Computed values

Formula & Symmetry & Method & Result \\
\hline
C16H17N & P2_1, #4 & r2SCAN+rVV10 & elastic constant C11 13.5 GPa; elastic constant C12 8.5 GPa; elastic constant C13 6.7 GPa; elastic constant C22 12.8 GPa; elastic constant C23 5.4 GPa; elastic constant C33 24.5 GPa \\
Ni3 Pt1 Si4 & Pm, #6 & DFT (r2SCAN) & elastic constant C46 -7.9 GPa \\
Y4PtPTe2 & P2/m & r2SCAN+rVV10 & elastic constant C11 113 GPa; elastic constant C12 43.9 GPa; elastic constant C13 54.3 GPa; elastic constant C22 128 GPa; elastic constant C23 52.3 GPa; elastic constant C33 110 GPa \\
Rh1 Si2 Sr1 & P2_1/m, #11 & DFT (r2SCAN) & elastic constant C11 205 GPa; elastic constant C12 72.8 GPa; elastic constant C13 47.0 GPa; elastic constant C22 162 GPa; elastic constant C23 70.0 GPa; elastic constant C33 172 GPa \\
Au4 Ba2 Mg1 Si3 & P-4m2, #115 & DFT (r2SCAN) & elastic constant C11 125 GPa; elastic constant C12 46.2 GPa; elastic constant C13 62.6 GPa; elastic constant C33 108 GPa; elastic constant C44 43.6 GPa; elastic constant C66 26.9 GPa \\
C6H8Cl2CuN4 & P-1 & r2SCAN+rVV10 & elastic constant C44 16.2 GPa; elastic constant C55 7.6 GPa; elastic constant C66 4.8 GPa; elastic constant C14 -2.9 GPa; elastic constant C15 -1.1 GPa; elastic constant C16 0.5 GPa \\
Cr2 K1 O8 Tb1 & P2_12_12_1, #19 & DFT (r2SCAN) & elastic constant C44 24.3 GPa; elastic constant C55 19.9 GPa; elastic constant C66 23.5 GPa \\
Ag1 S4 Te2 & C2/m, #12 & r2SCAN+rVV10 & elastic constant C11 85.4 GPa; elastic constant C12 37.7 GPa; elastic constant C13 26.3 GPa; elastic constant C22 69.9 GPa; elastic constant C23 13.1 GPa; elastic constant C33 42.6 GPa \\
Ba1 Si1 Sr1 & Pnma, #62 & DFT (r2SCAN) & elastic constant C44 18.1 GPa; elastic constant C55 16.3 GPa; elastic constant C66 21.3 GPa \\
Al5 Ca1 Mg7 & Imm2, #44 & DFT (r2SCAN) & elastic constant C44 26.5 GPa; elastic constant C55 29.2 GPa; elastic constant C66 27.4 GPa \\
Au1 Sc4 Zn3 & P4/mmm, #123 & DFT (r2SCAN) & elastic constant C11 126 GPa; elastic constant C12 74.7 GPa; elastic constant C13 68.7 GPa; elastic constant C33 127 GPa; elastic constant C44 70.3 GPa; elastic constant C66 71.9 GPa \\
Cr2 Se4 V1 & C2/m, #12 & DFT (r2SCAN) & elastic constant C46 6.6 GPa \\